Simulation summary

r2SCAN+rVV10 shifted to the HSE06 gap gives C6H10O6 (C2) a refractive index n (λ → ∞) of 1.55, an ε_∞ of 2.41, an index of refraction n for 589 nm light of 1.56, a static electronic birefringence of 0.020, a Δn(589 nm) of 0.022 and an Abbe number (ν_d) of 68. r2SCAN+rVV10 shifted to the HSE06 gap predicts that C26H20CoN10S2 (C2/m) has a refractive index n (λ → ∞) of 1.77, an ε_∞ of 3.14, an index of refraction n for 589 nm light of 1.80, a static electronic birefringence of 0.274, a Δn(589 nm) of 0.295 and an Abbe number (ν_d) of 33. r2SCAN+rVV10 shifted to the HSE06 gap gives AlCrSe3 (Cmc21) a refractive index n (λ → ∞) of 2.86, an ε_∞ of 8.16, an index of refraction n for 589 nm light of 3.39, a static electronic birefringence of 0.147, a Δn(589 nm) of 0.371 and a direct absorption edge (α = 1 μm⁻¹) of 1.69 eV. r2SCAN+rVV10 shifted to the HSE06 gap predicts that OSiSr3 (Imma) has a refractive index n (λ → ∞) of 3.44, an ε_∞ of 11.8, an index of refraction n for 589 nm light of 3.38, a static electronic birefringence of 0.082, a Δn(589 nm) of 0.076 and a direct absorption edge (α = 1 μm⁻¹) of 0.62 eV. r2SCAN shifted to the HSE06 gap predicts that GaO8RbSe2 (P-3) has a refractive index n (λ → ∞) of 1.68, an ε_∞ of 2.82, an index of refraction n for 589 nm light of 1.70, a static electronic birefringence of 0.008, a Δn(589 nm) of 0.009 and an Abbe number (ν_d) of 51. r2SCAN shifted to the HSE06 gap gives ordered Mg0.5Hg0.5S (Cm) a refractive index n (λ → ∞) of 2.47, an ε_∞ of 6.09, an index of refraction n for 589 nm light of 2.65, a static electronic birefringence of 0.640, a Δn(589 nm) of 0.815 and a direct absorption edge (α = 1 μm⁻¹) of 2.60 eV. r2SCAN+U+rVV10 shifted to the HSE06 gap gives CdCl6CrNa (P-31c) a refractive index n (λ → ∞) of 1.83, an ε_∞ of 3.34, an index of refraction n for 589 nm light of 1.87, a static electronic birefringence of 0.030, a Δn(589 nm) of 0.033 and an Abbe number (ν_d) of 28. r2SCAN shifted to the HSE06 gap predicts that AlCa2InO5 (Cmc21) has a refractive index n (λ → ∞) of 1.85, an ε_∞ of 3.44, an index of refraction n for 589 nm light of 1.88, a static electronic birefringence of 0.032, a Δn(589 nm) of 0.033 and an Abbe number (ν_d) of 42. r2SCAN shifted to the HSE06 gap gives Ca2InO6V (P21/c) a refractive index n (λ → ∞) of 2.29, an ε_∞ of 5.25, an index of refraction n for 589 nm light of 2.44, a static electronic birefringence of 0.030, a Δn(589 nm) of 0.043 and an Abbe number (ν_d) of 10. r2SCAN shifted to the HSE06 gap + spin-orbit coupling predicts that LiBi3O4Br2 (Amm2) has a refractive index n (λ → ∞) of 2.30, an ε_∞ of 5.29, an index of refraction n for 589 nm light of 2.42, a static electronic birefringence of 0.154, a Δn(589 nm) of 0.184 and an Abbe number (ν_d) of 15. r2SCAN shifted to the HSE06 gap gives B2O16S4Zn (P21/c) a refractive index n (λ → ∞) of 1.59, an ε_∞ of 2.54, an index of refraction n for 589 nm light of 1.60, a static electronic birefringence of 0.025, a Δn(589 nm) of 0.026 and an Abbe number (ν_d) of 87. r2SCAN+rVV10 shifted to the HSE06 gap gives C4H16Cl6N2Sn (Pnnm) a refractive index n (λ → ∞) of 1.65, an ε_∞ of 2.73, an index of refraction n for 589 nm light of 1.67, a static electronic birefringence of 0.011, a Δn(589 nm) of 0.011 and an Abbe number (ν_d) of 41. r2SCAN+rVV10 shifted to the HSE06 gap gives BiScBr6 (C2) a refractive index n (λ → ∞) of 2.11, an ε_∞ of 4.45, an index of refraction n for 589 nm light of 2.20, a static electronic birefringence of 0.084, a Δn(589 nm) of 0.103 and an Abbe number (ν_d) of 16. r2SCAN shifted to the HSE06 gap gives GaNOZn (Pmc21) a refractive index n (λ → ∞) of 2.13, an ε_∞ of 4.52, an index of refraction n for 589 nm light of 2.27, a static electronic birefringence of 0.029, a Δn(589 nm) of 0.065 and a direct absorption edge (α = 1 μm⁻¹) of 2.00 eV. r2SCAN+rVV10 shifted to the HSE06 gap predicts that C10H12Cu2N10O2 (P21/c) has a refractive index n (λ → ∞) of 1.74, an ε_∞ of 3.04, an index of refraction n for 589 nm light of 1.78, a static electronic birefringence of 0.323, a Δn(589 nm) of 0.352 and an Abbe number (ν_d) of 25. r2SCAN shifted to the HSE06 gap gives TlF3 (thallium trifluoride) (Pnma) a refractive index n (λ → ∞) of 1.78, an ε_∞ of 3.16, an index of refraction n for 589 nm light of 1.82, a static electronic birefringence of 0.074, a Δn(589 nm) of 0.073 and an Abbe number (ν_d) of 22. r2SCAN+rVV10 shifted to the HSE06 gap gives GaLi2Se4Tl (I-4) a refractive index n (λ → ∞) of 2.51, an ε_∞ of 6.32, an index of refraction n for 589 nm light of 2.88, a static electronic birefringence of 0.009, a Δn(589 nm) of 0.023 and a direct absorption edge (α = 1 μm⁻¹) of 2.24 eV. r2SCAN+rVV10 shifted to the HSE06 gap gives Cl6Fr2KTm (Fm-3m) (remark: 4f levels left out) a refractive index n (λ → ∞) of 1.67, an ε_∞ of 2.78, an index of refraction n for 589 nm light of 1.69, an Abbe number (ν_d) of 46, a direct absorption edge (α = 1 μm⁻¹) of 6.63 eV and a calculated E_onset − E_g of 0.20 eV. r2SCAN+U shifted to the HSE06 gap predicts that CoNa2O6Te (Cc) has a refractive index n (λ → ∞) of 2.06, an ε_∞ of 4.23, an index of refraction n for 589 nm light of 2.16, a static electronic birefringence of 0.200, a Δn(589 nm) of 0.257 and an Abbe number (ν_d) of 12. r2SCAN shifted to the HSE06 gap predicts that Au3BaCsH6 (R3) has a refractive index n (λ → ∞) of 2.00, an ε_∞ of 4.00, an index of refraction n for 589 nm light of 2.12, a static electronic birefringence of 0.104, a Δn(589 nm) of 0.166 and an Abbe number (ν_d) of 11. r2SCAN+rVV10 shifted to the HSE06 gap predicts that Ag2Cl6MgRb2 (R-3m) has a refractive index n (λ → ∞) of 1.72, an ε_∞ of 2.94, an index of refraction n for 589 nm light of 1.75, a static electronic birefringence of 0.050, a Δn(589 nm) of 0.059 and an Abbe number (ν_d) of 33. r2SCAN shifted to the HSE06 gap gives Ag3O8P2Sc (C2/m) a refractive index n (λ → ∞) of 1.88, an ε_∞ of 3.52, an index of refraction n for 589 nm light of 1.91, a static electronic birefringence of 0.044, a Δn(589 nm) of 0.050 and an Abbe number (ν_d) of 36. r2SCAN shifted to the HSE06 gap predicts that La2O9Ti3 (P63/m) has a refractive index n (λ → ∞) of 1.93, an ε_∞ of 3.74, an index of refraction n for 589 nm light of 1.97, a static electronic birefringence of 0.086, a Δn(589 nm) of 0.093 and an Abbe number (ν_d) of 34. r2SCAN shifted to the HSE06 gap predicts that AgCr2O8Rb3 (P-3m1) has a refractive index n (λ → ∞) of 1.96, an ε_∞ of 3.83, an index of refraction n for 589 nm light of 2.03, a static electronic birefringence of 0.005, a Δn(589 nm) of 0.003 and an Abbe number (ν_d) of 17.